r²SCAN run on tetragonal ZrOS, (001) biaxial strain, ε = -1.5% finished: effective mass of electrons = 0.42 m_e